Bi$_{4}$O$_{12}$Ra$_{3}$ [Cmmm] was studied in GGA-PBEsol, where its volume equals 16.8 Å³/atom.
Y4C12P3 [P-3m1] (spin-orbit: if heavy) was studied in r²SCAN, where its ρ$_{ph}$(300 K) along the most conductive axis equals 18.51 μΩ·cm, its resistivity anisotropy ρ$_{max}$/ρ$_{min}$ equals 3.97, its ρ$_{ph}$(77 K) from Ziman's formula (r2SCAN, with any SOC correction) equals 3.13 μΩ·cm, its (1/ρ)(dρ/dT) of the phonon-limited resistivity at 300 K in r2SCAN with any SOC correction equals 0.423 % per K, its Drude relaxation time at 300 K (r2SCAN, with any spin-orbit correction) equals 15.3 fs and its bare plasma frequency from the r2SCAN functional, after any correction for spin-orbit effects equals 3.61 eV.
Within r²SCAN, BMo$_{2}$ [Cmcm] is found to have a shear modulus of 180 GPa and an elastic modulus (E) of 449 GPa.
Within HSE, KBaBiUO7 [P21/m] is found to have a calculated band gap of 3.14 eV.
CsRhTe$_{2}$(0001) [P6$_{3}$/mmc] was studied in r2SCAN+rVV10, where its specific surface energy equals 0.44 J m⁻².
Within r²SCAN, K$_{6}$Ni$_{3}$P$_{4}$Sb$_{2}$ [Cmcm] is found to have a calculated band gap of 0.18 eV.
IOY [Pnma] was studied in r2SCAN+rVV10, where its magnetization M equals 0.00 Bohr magnetons per atom.
Fe$_{8}$NiRh$_{3}$(110) [P4/mmm] was studied in r²SCAN, where its specific surface energy equals 2.45 J m⁻².
MgP$_{2}$ [Pna2$_{1}$] was studied in TASK, where its calculated band gap equals 2.05 eV.
Within HSE, CrO$_{24}$P$_{6}$Ti$_{3}$ [R3] is found to have a calculated lowest direct bandgap of 1.60 eV, a density of 2.86 g/cm³ and a decomposition energy (negative if stable) of 111 meV/atom.
Within r²SCAN, CeGeHfO$_{6}$ [P312] is found to have a shear modulus of 70 GPa and an elastic modulus (E) of 186 GPa.
Within AMSET without the carriers' screening of phonons (r2SCAN's bands fitted to HSE06's, with spin-orbit coupling), Cu$_{3}$NaSe$_{4}$Ti [P$\bar{4}$3m] (temperature: 300, bands: hse06, carriers: electrons, doping: 19) is found to have an n-type Seebeck coefficient S (10¹⁹ cm⁻³, 300 K, AMSET) of -492 μV K⁻¹, a maximum n-type power factor at 300 K (AMSET) of 16.0 μW/(cm K²), an AMSET-calculated best-axis power factor (PF) at 300 K, maximized over electron concentration of 16.0 μW/(cm K²), a thermoelectric power factor (PF) anisotropy ratio, best/worst axis, with electron doping optimised for the best axis (AMSET, T = 300 K) of 1.0 and a zT_max (n-type, 300 K, assumed κ$_{lat}$) of 0.37.